Simulation summary

Within optB86b-vdW, Cr3Rh5 (space group Amm2) (remark: doubtful: the result may owe much to the strain of another method's geometry) is found to have a DOS near E_F (about ±0.4 eV) of 1.211 states/eV per atom. A neutral titanium-on-silicon antisite defect (site 3 of 3) in ordered TiSi0.75Ge0.25 (space group P2/m, monoclinic) (32-atom cell, chemical potentials of the pure elements) was studied in PET-OMat-S (machine-learned potential), where its defect formation enthalpy ΔH_f equals 0.50 eV. Within MS0, Hf4CN3 (space group P4/mmm) is found to have a calculated bandgap of 0.00 eV. Within LDA, a sheet of Ti2ZrMoTe8 (space group P2/m) (1 layer) (remark: not the ground state) is found to have a DOS near E_F (about ±0.2 eV) of 0.673 states/eV per atom. Within PET-OMat-S (machine-learned potential), Ni3Cu5 (space group Cmmm) is found to have a bulk elastic modulus of 167 GPa. The (010) facet of ReFeP (space group Pnma, orthorhombic) (7.5 Å thick layer) was studied in TM, where its work function φ equals 4.88 eV. Within r2SCAN+SOC, a substitutional scandium impurity at the zirconium site (8-fold site) in Zr5NiSb3 (space group P63/mcm, hexagonal) (1/20 substitution) is found to have a DOS near E_F (about ±0.4 eV) of 0.631 states/eV per atom. The (11-20) facet of Hf2CSb (space group R-3m, rhombohedral) (10.1 Å thick layer) was studied in PBEsol, where its work function φ equals 4.08 eV. In3Al2As3Sb2 (space group Imm2, orthorhombic) was studied in PET-MAD-S 1.6+D3(BJ) (machine-learned potential), where its lowest optical-branch frequency at the BZ center (negative for an imaginary mode) equals 40.50 1/cm. Within rev-vdW-DF2, Y2AlFeI2 (space group Cm, monoclinic) is found to have a volume of 27.7 Å³ per atom. A 2D sheet of Sc2BiSbTe6 (space group Pm, monoclinic) (1L) was studied in LDA (remark: doubtful), where its EA equals 3.77 eV. Within HSE06, the (110) facet of TaCoNiAl (space group F-43m, cubic) (8.3 Å thick layer) is found to have a DOS near E_F (about ±0.2 eV) of 0.527 states/eV per atom. The (100) facet of HfTi2N (space group Cmmm, orthorhombic) (11.4 Å thick layer) was studied in r²SCAN, where its DOS near E_F (about ±0.2 eV) equals 0.660 states/eV per atom. The (010) surface of YIrSi (space group Pnma) (4.2 Å film) was studied in PBEsol, where its γ_surf equals 1.75 J m⁻². The (001) facet of CoGa2Al6 (space group Immm, orthorhombic) (12.5 Å thick layer) was studied in r²SCAN, where its work function φ equals 4.55 eV. laurionite-type BaHOCl was studied in r²SCAN, where its minimum interatomic distance equals 0.970 Å. A (001) film of YAl (about 11 Å thick, with Si for the outermost Al) was studied in HSE06, where its work function φ equals 2.90 eV. Within PBEsol, Ga substituting for Ta in alpha-Ta2C (space group P-3m1) (1 in 18) is found to have a DOS near E_F (about ±0.4 eV) of 0.315 states/eV per atom. Within vdW-DF-cx, Hf substituting for Y in a sheet of YI3 (1 in 8) is found to have an EA of 3.78 eV. The (110) surface of Zr2VN2 (space group C2/m) (8.2 Å film) was studied in HSE06, where its DOS near E_F (about ±0.2 eV) equals 0.422 states/eV per atom. A substitutional lead impurity at the aluminum site in Zn2AlTe4 (space group P-42m, tetragonal) (1/4 substitution) was studied in rev-vdW-DF2, where its DOS near E_F (about ±0.4 eV) equals 0.538 states/eV per atom. Sn2GeSi (space group P21/m) was studied in SevenNet-0+D3(BJ) (machine-learned potential), where its volume equals 27.8 Å³ per atom. Tl2HfSe3 (space group P21/m, monoclinic) was studied in HSE06, where its calculated bandgap equals 1.03 eV. A neutral oxygen interstitial in MgZnGa4O8 (space group C2/m, monoclinic) (28-atom cell, chemical potentials of the pure elements) was studied in r2SCAN+D3(BJ)-ATM (remark: doubtful: it includes the strain energy of another functional's geometry), where its defect formation enthalpy ΔH_f equals 2.51 eV. Within HISS, a neutral manganese-on-chlorine antisite defect in a sheet of CaMnCl6 (cell size N_atoms = 32) (remark: doubtful: a label or description may not fit the structure that was computed) is found to have a VBM depth below vacuum of 8.46 eV. Within AM05, the (101) facet of Nb2Pd (space group I4/mcm, tetragonal) (6.0 Å thick layer) is found to have a work function φ of 3.90 eV. Within optB88-vdW, a neutral missing hafnium atom (site 2 of 2) in YSc2Hf3N6 (space group C2/m, monoclinic) (36-atom cell, chemical potentials of the pure elements) (remark: doubtful: it includes the strain energy of another functional's geometry) is found to have a defect formation enthalpy ΔH_f of 3.93 eV. A 2D sheet of ScSbSeTe2 was studied in r²SCAN, where its EA equals 4.22 eV. Within SOGGA, the (110) facet of Ti2TaNi (space group P4/mmm, tetragonal) (4.2 Å thick layer) is found to have a calculated bandgap of 0.00 eV. A neutral Ni vacancy in Pd3NiSi4 (space group Pm) (32-atom cell) was studied in rev-vdW-DF2, where its DOS near E_F (about ±0.4 eV) equals 0.289 states/eV per atom. The (001) facet of Mn3P (space group Cmcm, orthorhombic) (8.6 Å thick layer) was studied in PET-OMat-S (machine-learned potential) (remark: not the ground state), where its γ_surf equals 2.18 J m⁻². N substituting for O (next to 5 Ba and 1 La) in Ba4LaO5 (space group I4) (1 in 15) was studied in r²SCAN, where its unit-cell parameter a equals 8.656 Å, its lattice constant c equals 5.472 Å, its average distance from the dopant site to its 6 nearest neighbors equals 2.735 Å and its relative change in volume per atom equals 1.065 %.